DFT results

Compound; System; Functional; Remark; Result
ZnF2(110); ligand transfer F* + Si(CH3)4 → CH3* + SiF(CH3)3, which hands CH3 to a top Zn atom (originally bonded to 5 F), 1.65 nm² cell; RPBE//r²SCAN+rVV10; not checked against measurements; "adsorption energy E_ads prior to reaction, with negative values for exothermic adsorption 0.31 eV; E_rxn, isolated reactants to isolated products 0.61 eV; energy of reaction from the isolated reactants to the adsorbed products, without desorption 0.69 eV; energy to desorb the gaseous product -0.08 eV"
Si(100)-(2×1), with one H on each dimer atom; reaction Si-H* + ZrCl4 → Si-ZrCl3* + HCl (ligand exchange on a hydrogen-ended surface), 1.18 nm² cell; ωB97M-V//r²SCAN+rVV10; not checked against measurements; "E_ads of the unreacted molecule (negative = bound) -0.60 eV; energy of reaction between isolated reactants and isolated products 1.36 eV; energy of reaction from isolated reactants to adsorbed products, before any product desorbs 0.94 eV; desorption energy of the volatile product 0.42 eV"
β-Si3N4(0001) with 6.0 NH2 and 6.0 NH per nm²; "reaction N-BCl2* + N2H4 → N-BCl(NHNH2)* + HCl (co-reactant's ligand exchange; following N-H* + BCl3 → N-BCl2* + HCl; the grafted B is bonded to one NH of the surface), 1.50 nm² cell"; ωB97M-V//r²SCAN+rVV10; not checked against measurements; "E_ads of the unreacted molecule (negative = bound) -1.12 eV; energy of reaction between isolated reactants and isolated products -0.32 eV; energy of reaction from isolated reactants to adsorbed products, before any product desorbs -0.57 eV; desorption energy of the volatile product 0.25 eV"
otherwise H-covered 4H-SiC(11-20); "reaction SiH4(g) → SiH3* + H* (dissociative adsorption; SiH3 goes to the C atom and H to the Si atom) at two bonded surface atoms (bare Si and bare C), 1.07 nm² cell"; HSE06-D3(BJ)//r²SCAN+rVV10; not checked against measurements; "E_ads of the unreacted molecule (negative = bound) -0.53 eV; energy of reaction, from isolated reactants to product -2.98 eV"
(0001) face of alpha-quartz SiO₂ bearing 9.7 geminal silanols per square nanometer; "etch step (*O)SiF3 + Cl2(g) → *OCl + SiClF3(g) (Cl2 breaking the last Si-O back bond; once the site has reacted with 1 HF), 1.44 nm² slab model"; r²SCAN+rVV10; not checked against measurements; "adsorption energy ΔE_ads of the unreacted species (more negative = more strongly bound) -0.22 eV; E(separated products) − E(separated reactants) 1.60 eV; ΔE_rxn from isolated reactants to adsorbed products (before desorption) 1.11 eV; E_des of the gaseous product 0.50 eV"
amorphous HfO₂ surface bearing 6.7 OH groups per nm²; "reaction O-Hf(NMe2)3* + H2O → O-Hf(NMe2)2(OH)* + HNMe2 (co-reactant's ligand exchange; following O-H* + Hf(NMe2)4 → O-Hf(NMe2)3* + HNMe2; the grafted Hf is bonded to one O and one OH of the surface), lateral cell area of 1.19 nm²"; HSE06-D3(BJ)//r²SCAN+rVV10; "not checked against measurements; one patch of a glass that a learned potential made"; "E_ads of the unreacted molecule (negative = bound) -0.78 eV; energy of reaction between isolated reactants and isolated products -0.80 eV; energy of reaction from isolated reactants to adsorbed products, before any product desorbs -1.34 eV; desorption energy of the volatile product 0.54 eV"
five-coordinate site of GaF₃(01-12); ligand transfer F* + SiCl4 → Cl* + SiFCl3, which hands Cl to a top Ga atom (originally bonded to 5 F), A = 2.01 nm² per surface cell; ωB97M-V//r²SCAN+rVV10; not checked against measurements; "adsorption energy E_ads prior to reaction, with negative values for exothermic adsorption -0.69 eV; E_rxn, isolated reactants to isolated products -0.60 eV; energy of reaction from the isolated reactants to the adsorbed products, without desorption -1.12 eV; energy to desorb the gaseous product 0.52 eV"
hydroxylated (0001) surface of α-Al₂O₃ with a bridging OH density of 15.3 nm⁻²; "reaction O-MoCl4* + H2O → O-MoCl3(OH)* + HCl (co-reactant's ligand exchange; following O-H* + MoCl5 → O-MoCl4* + HCl; the grafted Mo is bonded to one O of the surface), lateral cell area of 1.37 nm²"; ωB97M-V//r²SCAN+rVV10; not checked against measurements; "E_ads of the unreacted molecule (negative = bound) -0.72 eV; energy of reaction between isolated reactants and isolated products 0.26 eV; energy of reaction from isolated reactants to adsorbed products, before any product desorbs -0.19 eV; desorption energy of the volatile product 0.45 eV"
Si(001)-(2×1) with all other surface sites capped by H; reaction SbH3(g) → SbH2* + H* (dissociative adsorption) at the two atoms of one dimer (bare Ge and bare Ge), lateral cell area of 2.36 nm²; RPBE//r²SCAN+rVV10; not checked against measurements; "E_ads of the unreacted molecule (negative = bound) -0.20 eV; energy of reaction, from isolated reactants to product -1.48 eV"
hydroxyl-terminated hexagonal La₂O₃(0001) with a surface OH density of 10.0 nm⁻²; reaction OH* + EtSH → SEt* + H2O (surface group's replacement), lateral cell area of 1.20 nm²; ωB97M-V//r²SCAN+rVV10; not checked against measurements; E_ads of the unreacted molecule (negative = bound) -0.52 eV
clean Mo(110); etch step NF3(g) → F (on 3 Mo) + NF2 (on 1 Mo) (NF3 breaking its N-F bond), A = 1.12 nm² per surface cell; r²SCAN+rVV10; not checked against measurements; "adsorption energy E_ads prior to reaction, with negative values for exothermic adsorption -0.50 eV; reaction energy referenced to the separated reactants -4.44 eV"
bare (100) facet of NiO; etch step CF4(g) → CF3 (on 1 Ni and 1 O) + F (on 1 Ni) (CF4 breaking its C-F bond), A = 1.38 nm² per surface cell; HSE06-D3(BJ)//r²SCAN+rVV10; "not checked against measurements; its electronic state is in doubt; no Hubbard U"; "adsorption energy E_ads prior to reaction, with negative values for exothermic adsorption -0.20 eV; reaction energy referenced to the separated reactants -0.04 eV"
GaN(0001), with OH on three in four of the top Ga atoms and H2O on the rest; reaction O-H* + HfCl4 → O-HfCl3* + HCl (first ligand exchange), lateral cell area of 1.05 nm²; HSE06-D3(BJ)//r²SCAN+rVV10; "not checked against measurements; other bonds change too; the polar slab has an unscreened field"; "E_ads of the unreacted molecule (negative = bound) -2.41 eV; energy of reaction between isolated reactants and isolated products -1.59 eV; energy of reaction from isolated reactants to adsorbed products, before any product desorbs -1.91 eV; desorption energy of the volatile product 0.32 eV"
bare amorphous InGaZnO₄ surface; etch step HF(g) → F (on 1 In and 1 Zn) + H (on 1 O) (HF splitting its H-F bond, starting over In and O), A = 1.16 nm² per surface cell; ωB97M-V//r²SCAN+rVV10; "not checked against measurements; one patch of a glass that a learned potential made"; "adsorption energy E_ads prior to reaction, with negative values for exothermic adsorption -0.79 eV; reaction energy referenced to the separated reactants -1.70 eV"
amorphous Si2N2O with 1.7 NH2, 3.4 OH and 3.4 NH per nm²; reaction NH2* + H2O2 → OOH* + NH3 (surface group's replacement), lateral cell area of 1.18 nm²; HSE06-D3(BJ)//r²SCAN+rVV10; "not checked against measurements; one patch of a glass that a learned potential made"; "E_ads of the unreacted molecule (negative = bound) -0.71 eV; E_rxn at the most stable site found (separated products vs. separated reactants) -0.50 eV"
Ge(100)-(2×1), with one Br on each dimer atom; "etch step (*Ge)2GeBr2 + HF(g) → (*Ge)GeBr2F + *GeH (HF breaking the Ge-Ge back bond; once the site has reacted with 1 Br2), 1.28 nm² cell"; r²SCAN+rVV10; "not checked against measurements; includes the strain of a crowded layer"; "adsorption energy ΔE_ads of the unreacted species (more negative = more strongly bound) -0.28 eV; reaction energy at the most favourable site found (product relative to separated reactants) 0.43 eV"